Relaxed structures from a DFT study of Cl on O's site in amorphous In-Ga-Zn oxide (In:Ga:Zn = 5:1:6)

They can include metastable forms and reference structures, such as a clean host or a free molecule. Learned potentials proposed many of the starting structures, and made any amorphous part.

A periodic cell (ClGa6In30O89Zn36, charge -1), relaxed in r2SCAN:
162
Lattice="12.7285 0 0 0 12.7285 0 0 0 12.7285" pbc="T T T"
Zn 0.614 1.909 0.123
O 8.271 2.999 0.111
O 4.291 3.111 0.136
O 5.248 7.184 0.136
Ga 12.466 7.352 0.158
In 4.724 5.115 0.364
O 8.242 5.961 0.351
In 7.052 10.346 0.411
Zn 11.265 4.447 0.732
O 0.071 5.552 0.686
O 11.657 2.529 0.835
O 12.598 10.664 0.752
Zn 3.923 1.254 0.925
Zn 9.218 7.51 0.872
O 2.8 5.911 1.024
O 3.314 9.042 1.055
O 9.122 10.342 1.174
In 10.805 11.59 1.328
O 9.7 0.735 1.448
O 2.045 1.241 1.443
Zn 1.169 12.061 1.361
O 5.781 1.483 1.6
O 0.347 8.072 1.737
Zn 5.069 8.344 1.728
In 7.677 0.626 1.845
In 8.165 4.407 1.809
O 5.949 4.516 2.071
O 6.378 9.624 2.207
O 10.193 4.507 2.33
Zn 1.846 9.224 2.323
O 12.226 0.084 2.391
In 1.297 6.131 2.438
O 9.966 7.857 2.597
In 11.042 1.791 2.783
O 7.877 2.649 2.999
Zn 11.75 8.729 3.016
Zn 8.894 9.607 2.95
O 1.584 10.979 3.047
O 5.006 7.043 3.179
In 1.901 2.282 3.295
O 7.732 11.924 3.315
In 5.776 2.649 3.446
O 10.818 10.469 3.389
Ga 6.163 5.72 3.505
O 7.971 5.73 3.593
O 1.837 4.508 3.69
O 12.282 6.255 3.736
O 2.155 7.74 3.694
O 12.597 2.561 3.92
In 10.057 6.183 3.903
Zn 12.533 11.635 3.89
O 4.745 12.188 3.874
O 3.809 2.626 4.057
In 6.233 10.591 4.1
Ga 3.85 7.702 4.441
Zn 9.017 3.173 4.514
In 2.867 11.759 4.468
O 9.973 1.425 4.606
Zn 8.607 0.087 4.718
O 1.563 0.664 4.662
O 4.534 9.364 4.717
O 8.116 9.513 4.704
In 12.582 4.48 4.856
O 5.494 4.603 4.852
O 12.56 9.046 4.923
O 6.655 1.372 5.039
O 10.475 4.436 5.15
Zn 0.727 7.374 5.055
In 3.295 4.347 5.289
In 10.469 9.969 5.493
Zn 5.148 0.293 5.631
O 10.088 7.656 5.63
Ga 0.368 1.641 5.766
O 3.535 6.516 5.798
O 12.072 11.539 5.764
O 1.152 3.326 6.098
Zn 8.21 8.213 6.123
O 8.102 3.611 6.243
O 9.359 11.747 6.212
O 5.997 11.283 6.254
O 0.242 6.032 6.418
O 2.72 10.888 6.355
Zn 4.54 9.986 6.576
In 0.682 10.182 6.626
Ga 7.097 2.091 6.652
In 6.304 4.917 6.736
In 10.972 0.402 6.892
O 3.919 0.886 6.917
Zn 10.009 3.763 6.948
O 7.492 6.634 6.989
In 11.397 7.19 7.249
O 3.29 4.215 7.381
Zn 2.922 7.508 7.353
O 11.29 9.358 7.462
In 7.686 11.397 7.526
O 5.871 3.046 7.596
Zn 1.361 4.797 7.588
O 1.29 8.534 7.623
O 7.725 0.77 7.732
O 7.722 9.311 7.729
O 4.461 8.635 7.906
Zn 3.245 12.184 7.913
O 10.287 2.156 7.95
Zn 3.935 2.413 8.046
O 10.29 5.416 7.974
Zn 6.172 7.686 8.177
Zn 8.43 5.783 8.504
Cl 0.985 11.968 8.547
O 5.716 5.739 8.627
O 2.127 6.36 8.775
O 10.74 11.985 8.79
O 0.228 3.864 8.902
Ga 11.083 10.198 9.104
In 8.643 1.851 9.263
In 3.806 5.298 9.299
O 8.196 3.924 9.396
O 11.858 7.02 9.396
O 4.23 11.527 9.489
O 2.63 1.384 9.573
Zn 6.23 3.671 9.596
In 11.451 4.956 9.675
In 1.111 8.094 9.696
Zn 7.815 9.454 9.735
O 4.351 3.358 9.766
Zn 4.544 9.532 9.769
O 7.574 11.462 9.808
In 0.797 2.204 9.877
O 6.212 8.392 10.032
O 9.729 9.343 10.045
O 12.543 9.747 10.179
O 8.603 6.524 10.29
Zn 11.272 0.03 10.48
O 6.748 1.631 10.459
Zn 10.272 7.519 10.454
O 2.939 8.981 10.731
In 5.836 12.349 10.747
Zn 2.853 12.543 10.703
O 9.712 1.211 10.893
O 0.052 0.86 11.234
Zn 3.403 2.54 11.186
O 3.452 5.646 11.314
Zn 8.742 12.235 11.275
In 8.559 4.622 11.408
O 10.658 4.436 11.486
O 6.361 4.682 11.537
In 6.865 7.071 11.546
O 1.051 7.207 11.628
O 1.531 3.211 11.668
Zn 0.388 10.704 11.677
O 4.34 0.719 11.807
O 10.47 11.5 11.833
O 5.372 10.541 11.87
Zn 9.879 9.657 12.073
Zn 1.682 5.058 12.204
In 3.125 7.533 12.243
O 2.073 11.602 12.192
In 6.24 2.437 12.324
O 10.798 7.839 12.347
O 8.038 8.665 12.295
Zn 3.541 10.391 12.36
Zn 10.009 1.977 12.617
O 7.33 12.412 12.624

A periodic cell (ClGa6In30O89Zn36, charge -1), relaxed in HSE06:
162
Lattice="12.7285 0 0 0 12.7285 0 0 0 12.7285" pbc="T T T"
Zn 0.612 1.918 0.129
O 8.27 3.018 0.115
O 4.307 3.107 0.122
O 5.254 7.165 0.11
Ga 12.468 7.341 0.158
In 4.736 5.103 0.334
O 8.198 5.981 0.334
In 7.071 10.391 0.437
Zn 11.259 4.456 0.713
O 0.081 5.547 0.685
O 12.582 10.676 0.75
O 11.642 2.534 0.831
Zn 3.92 1.266 0.922
Zn 9.223 7.497 0.884
O 2.808 5.892 1.022
O 3.296 9.013 1.025
O 9.133 10.338 1.227
In 10.793 11.587 1.31
O 9.697 0.73 1.444
Zn 1.166 12.054 1.38
O 2.035 1.252 1.464
O 5.787 1.504 1.599
O 0.331 8.068 1.733
Zn 5.059 8.34 1.699
In 8.15 4.433 1.801
In 7.681 0.667 1.886
O 5.938 4.549 2.076
O 6.276 9.701 2.165
O 10.166 4.587 2.285
Zn 1.84 9.218 2.3
O 12.202 0.038 2.409
In 1.296 6.13 2.427
O 9.961 7.841 2.615
In 11.074 1.764 2.754
O 7.865 2.679 2.971
Zn 8.917 9.581 3.003
Zn 11.748 8.668 3.058
O 1.582 10.966 3.057
O 5.022 7.087 3.187
In 1.904 2.297 3.312
O 7.708 11.962 3.338
In 5.758 2.699 3.413
Ga 6.165 5.755 3.506
O 10.806 10.426 3.471
O 7.966 5.749 3.582
O 1.806 4.539 3.72
O 12.276 6.262 3.737
O 2.154 7.732 3.652
O 12.602 2.567 3.888
In 10.05 6.163 3.892
Zn 12.524 11.571 3.896
O 4.7 12.186 3.864
O 3.794 2.73 4.005
In 6.194 10.605 4.073
Ga 3.836 7.736 4.418
O 9.983 1.415 4.525
Zn 9.003 3.136 4.499
In 2.843 11.761 4.478
Zn 8.851 12.628 4.644
O 1.581 0.691 4.667
O 4.484 9.399 4.709
O 7.969 9.468 4.652
In 12.569 4.481 4.847
O 5.489 4.684 4.875
O 6.519 1.502 5.013
O 12.609 9.021 4.96
O 10.469 4.423 5.124
Zn 0.767 7.342 5.058
In 3.312 4.422 5.255
Zn 5.135 0.306 5.6
O 10.086 7.686 5.644
In 10.59 9.913 5.564
Ga 0.328 1.629 5.737
O 3.457 6.564 5.764
O 12.145 11.499 5.797
O 1.042 3.313 6.125
Zn 8.189 8.239 6.107
O 8.112 3.603 6.23
O 6.001 11.312 6.235
O 9.442 11.678 6.235
O 0.22 6.035 6.425
O 2.733 10.922 6.37
Ga 7.082 2.097 6.617
Zn 4.55 10.011 6.567
In 6.34 4.919 6.738
In 0.748 10.168 6.66
O 3.923 0.896 6.913
Zn 10.012 3.736 6.932
In 11.047 0.36 6.974
O 7.509 6.639 7.014
O 3.263 4.223 7.322
In 11.382 7.157 7.259
Zn 2.955 7.51 7.383
O 11.335 9.308 7.512
In 7.688 11.416 7.481
O 5.902 3.067 7.606
Zn 1.332 4.77 7.582
O 7.739 0.778 7.68
O 1.346 8.553 7.674
O 7.743 9.352 7.711
O 4.492 8.65 7.891
Zn 3.238 12.233 7.943
O 10.281 2.131 7.952
Zn 3.946 2.447 7.983
O 10.294 5.388 7.973
Zn 6.178 7.675 8.191
Zn 8.443 5.769 8.52
O 5.676 5.746 8.593
Cl 0.992 11.932 8.593
O 2.128 6.343 8.773
O 10.781 11.952 8.816
O 0.233 3.853 8.951
Ga 11.11 10.167 9.136
In 8.628 1.851 9.239
In 3.794 5.288 9.287
O 8.192 3.915 9.403
O 11.844 6.987 9.404
O 4.237 11.529 9.498
O 2.616 1.355 9.581
Zn 6.214 3.648 9.603
O 4.317 3.355 9.722
In 11.44 4.932 9.673
In 1.11 8.066 9.704
Zn 7.83 9.497 9.699
Zn 4.547 9.53 9.753
O 7.57 11.494 9.789
In 0.815 2.197 9.904
O 6.243 8.41 10.027
O 9.736 9.331 10.055
O 12.555 9.711 10.217
O 8.585 6.525 10.303
Zn 11.251 0.03 10.513
O 6.744 1.619 10.46
Zn 10.269 7.507 10.472
O 2.961 8.951 10.729
In 5.831 12.346 10.744
Zn 2.862 12.527 10.721
O 9.692 1.224 10.875
O 0.036 0.873 11.243
Zn 3.426 2.525 11.168
O 3.454 5.634 11.303
Zn 8.712 12.265 11.277
In 8.529 4.627 11.407
O 10.626 4.465 11.475
O 6.351 4.612 11.534
In 6.89 7.136 11.561
O 1.054 7.209 11.634
O 1.551 3.195 11.678
Zn 0.436 10.675 11.695
O 4.346 0.715 11.809
O 10.426 11.5 11.845
O 5.405 10.558 11.872
Zn 9.873 9.651 12.084
Zn 1.7 5.038 12.217
In 3.125 7.508 12.232
O 2.099 11.581 12.218
In 6.254 2.424 12.328
O 8.044 8.701 12.334
O 10.797 7.826 12.362
Zn 3.576 10.364 12.354
Zn 9.982 1.977 12.615
O 7.336 12.44 12.659

A periodic cell (Ga6In30O90Zn36), relaxed in r2SCAN:
162
Lattice="12.7285 0 0 0 12.7285 0 0 0 12.7285" pbc="T T T"
Zn 0.634 1.907 0.005
O 7.294 12.634 0.024
O 8.231 3.015 0.093
O 5.266 7.153 0.177
Ga 12.448 7.224 0.198
In 4.885 5.018 0.259
O 8.166 5.931 0.36
In 7.027 10.438 0.424
O 0.225 5.436 0.474
O 11.648 2.43 0.65
Zn 11.34 4.382 0.656
O 11.785 9.972 0.732
Zn 9.16 7.446 0.919
Zn 3.97 1.234 0.973
O 2.888 5.733 1.032
O 3.314 8.972 1.086
In 10.64 11.645 1.35
O 8.937 10.451 1.373
O 9.668 0.81 1.543
O 2.09 1.267 1.453
Zn 1.325 12.143 1.529
Zn 5.107 8.352 1.736
O 5.761 1.437 1.772
In 8.196 4.397 1.836
O 0.328 7.886 1.821
In 7.675 0.619 2.132
O 5.966 4.58 2.117
O 10.238 4.584 2.208
O 6.137 9.873 2.185
Zn 1.844 9.068 2.338
O 12.269 12.655 2.273
In 1.343 6.022 2.421
Zn 11.563 8.98 2.486
O 9.905 7.904 2.623
In 11.197 1.757 2.69
O 1.486 10.839 3.014
O 7.918 2.651 3.061
Zn 8.755 9.586 3.083
O -0.001 2.892 3.296
O 5.173 7.257 3.349
In 1.946 2.261 3.377
In 5.764 2.787 3.472
Ga 6.236 5.825 3.534
O 10.763 10.53 3.549
O 8.047 5.74 3.593
O 7.763 11.94 3.583
O 12.313 6.118 3.748
O 2.187 7.649 3.683
O 1.962 4.578 3.752
In 10.154 6.151 3.856
O 4.58 12.196 3.854
Zn 12.552 11.67 3.972
O 3.817 2.618 4.172
In 6.107 10.664 4.165
Zn 9.15 3.008 4.526
Ga 3.837 7.785 4.502
In 2.851 11.363 4.49
O 1.586 0.478 4.605
O 10.243 1.306 4.579
O 7.761 9.342 4.673
Zn 9.176 12.454 4.679
In 12.66 4.317 4.838
O 4.182 9.566 4.829
O 5.561 4.666 4.859
Zn 0.627 7.349 4.936
O 6.365 1.495 5.043
O 10.546 4.329 5.117
O 0.004 9.12 5.086
In 3.368 4.466 5.277
Zn 4.833 0.464 5.503
In 10.706 9.819 5.585
O 10.158 7.659 5.677
O 3.62 6.563 5.828
O 1.326 3.148 5.921
O 12.187 11.608 5.892
Zn 8.229 8.194 6.118
O 8.184 3.495 6.232
Ga 1.593 1.351 6.254
O 5.881 11.449 6.254
O 9.507 11.52 6.332
O 0.285 5.977 6.406
Ga 7.122 2.002 6.582
O 2.639 11.129 6.622
In 6.435 4.856 6.738
O 3.43 1.078 6.806
In 0.742 10.175 6.766
Zn 4.514 10.17 6.837
Zn 10.092 3.704 6.933
O 7.628 6.563 7.026
In 11.127 0.264 7.12
In 11.455 7.092 7.316
O 3.266 4.283 7.364
Zn 3.032 7.491 7.401
In 7.628 11.355 7.466
O 0.434 0.909 7.612
O 5.931 2.975 7.596
Zn 1.386 4.867 7.621
O 11.452 9.271 7.588
O 7.81 0.713 7.656
O 7.796 9.301 7.737
O 1.537 8.651 7.773
O 10.374 2.063 7.893
Zn 4.035 2.546 7.882
O 4.6 8.574 7.854
O 10.401 5.31 8.023
Zn 6.279 7.615 8.178
Zn 3.205 12.321 8.161
Zn 8.531 5.702 8.534
O 5.706 5.682 8.554
O 2.172 6.382 8.837
O 0.382 3.821 8.936
O 10.955 11.921 8.934
O 4.595 11.312 9.037
In 8.681 1.809 9.194
Ga 11.214 10.134 9.224
In 3.837 5.259 9.318
O 8.184 3.841 9.39
In 0.814 1.898 9.47
O 11.972 6.959 9.478
O 2.569 0.772 9.57
O 4.254 3.226 9.686
Zn 6.194 3.594 9.684
In 11.585 4.866 9.737
Zn 4.679 9.422 9.729
Zn 7.957 9.475 9.743
In 1.227 8.136 9.751
O 7.576 11.457 9.82
O 6.358 8.379 10.01
O 9.866 9.309 10.179
O 0.07 9.934 10.155
O 8.656 6.5 10.281
O 6.647 1.536 10.402
Zn 10.326 7.435 10.492
In 5.654 12.285 10.556
Zn 11.3 12.663 10.692
O 3.136 8.935 10.772
O 9.71 1.2 10.854
O 0.255 0.697 11.137
Zn 3.497 2.274 11.131
Zn 2.175 12.543 11.187
O 3.412 5.598 11.313
Zn 8.611 12.287 11.274
In 8.533 4.624 11.393
O 6.352 4.886 11.35
O 1.683 2.984 11.523
O 10.633 4.373 11.463
In 6.901 7.101 11.56
O 5.389 10.584 11.834
O 4.074 0.453 11.852
O 1.024 7.916 11.864
O 10.28 11.558 11.937
Zn 0.383 9.992 12.061
Zn 9.998 9.597 12.247
Zn 1.902 4.71 12.293
In 3.142 7.452 12.312
In 6.417 1.989 12.433
O 10.749 7.556 12.398
O 8.071 8.709 12.381
Zn 3.578 10.311 12.371
Zn 9.924 1.965 12.597
O 1.839 11.255 12.562
O 4.552 2.973 12.712
